rock salt indium monoantimonide was studied in DFT-r2SCAN (remark: doubtful: the k-mesh, or the interpolation on it, may be too coarse), where its electronic density of states near the Fermi level (within about 0.2 eV) equals 0.611 states/eV per atom and its average band velocity magnitude at E_F equals 9.806 10⁵ m/s.
Within DFT-PBE, Hf3Ru3As2P [P-6, No. 174] ((11-20) plane strained biaxially by +1.5%) is found to have an electronic density of states near the Fermi level (within about 0.2 eV) of 0.543 states/eV per atom.
Cu3Au-type TiPt3 was studied in DFT-PBEsol, where its electronic density of states near the Fermi level (within about 0.2 eV) equals 0.424 states/eV per atom and its average band velocity magnitude at E_F equals 2.593 10⁵ m/s.
Ni3In2Bi2 [C2/m, No. 12] ((010) biaxial strain, ε_∥ = +2.4%, ε_⊥ = 0) was studied in DFT-PBEsol, where its electronic density of states near the Fermi level (within about 0.2 eV) equals 0.494 states/eV per atom, its E_strained − E_unstrained equals 9.591 meV atom⁻¹ and its mean biaxial stress (tension positive) equals 3.313 GPa.
Within DFT-PBEsol, InGaNSb [P3m1, No. 156] is found to have an electronic density of states near the Fermi level (within about 0.2 eV) of 0.202 states/eV per atom.
TiTaSeTe3 [P3m1, No. 156] (in the WTaSeTe3 lattice) was studied in rev-vdW-DF2, where its electronic density of states near the Fermi level (within about 0.2 eV) equals 0.913 states/eV per atom.
Experimentally, Ru (P63/mmc) has a Young's modulus of 413.7 GPa (polycrystal, 293 K). Experimentally, Ru (hcp, P63/mmc) has a shear modulus of 173 GPa (298 K, annealed). Within DFT-PBEsol, Ru [Fm-3m] is found to have an electronic density of states near the Fermi level (within about 0.2 eV) of 1.050 states/eV per atom, an average band velocity magnitude at E_F of 6.935 10⁵ m/s, a VRH shear modulus G of 204.8 GPa, a Young's modulus E in the Hill approximation of 513.3 GPa, a single-crystal elastic constant C11 of 526.4 GPa and a single-crystal elastic constant C12 of 256.4 GPa.
Ni2CoPd [P-6m2] was studied in DFT-PBE (remark: doubtful), where its electronic density of states near the Fermi level (within about 0.2 eV) equals 1.290 states/eV per atom.
Fe2CoPd [Pmmm, No. 47] was studied in DFT-PBEsol, where its electronic density of states near the Fermi level (within about 0.2 eV) equals 1.022 states/eV per atom, its average band velocity magnitude at E_F equals 2.835 10⁵ m/s, its spin polarisation near the Fermi level equals -69.15 % and its highest spin magnetic moment among all atomic sites equals 2.711 Bohr magnetons.
HgMnTe2 [R3m, No. 160] was studied in DFT-PBEsol (remark: not the ground state; doubtful), where its electronic density of states near the Fermi level (within about 0.2 eV) equals 0.089 states/eV per atom and its spin polarisation near the Fermi level equals -4.77 %.
Within LDA (VWN), MoReC2Te2 [P2/m, No. 10] (in the MoReC2Se2 lattice) is found to have an electronic density of states near the Fermi level (within about 0.2 eV) of 0.341 states/eV per atom.
L10 NiZn ([110] axis strained uniaxially by -0.5%) was studied in optB88-vdW, where its electronic density of states near the Fermi level (within about 0.2 eV) equals 0.311 states/eV per atom, its E_strained − E_unstrained equals 0.096 meV atom⁻¹ and its uniaxial stress (+ tensile, − compressive) equals -0.520 GPa.
Within TPSS, zinc blende vanadium(III) nitride [F-43m, No. 216] is found to have an electronic density of states near the Fermi level (within about 0.2 eV) of 1.148 states/eV per atom, an average band velocity magnitude at E_F of 2.306 10⁵ m/s, a spin polarisation near the Fermi level of 64.85 %, a highest spin magnetic moment among all atomic sites of 0.954 Bohr magnetons and an energy relative to the rock-salt phase of 228.4 meV atom⁻¹.
Within DFT-PBE, Mn6CuAl [P4/mmm, No. 123] (in the Ni6CuAl lattice) (remark: doubtful) is found to have an electronic density of states near the Fermi level (within about 0.2 eV) of 1.114 states/eV per atom, a spin polarisation near the Fermi level of 37.95 % and a highest spin magnetic moment among all atomic sites of 1.653 Bohr magnetons.
Within DFT-PBE, Fe2Ni [P-3m1] is found to have an electronic density of states near the Fermi level (within about 0.2 eV) of 1.220 states/eV per atom, an average band velocity magnitude at E_F of 2.674 10⁵ m/s, a spin polarisation near the Fermi level of -67.80 % and a highest spin magnetic moment among all atomic sites of 2.545 Bohr magnetons.
Ni4GeSi3 [Pm, No. 6] ((001) plane strained biaxially by -0.8%) was studied in DFT-PBE, where its electronic density of states near the Fermi level (within about 0.2 eV) equals 0.309 states/eV per atom, its E_strained − E_unstrained equals 1.345 meV atom⁻¹ and its mean biaxial stress (tension positive) equals -2.102 GPa.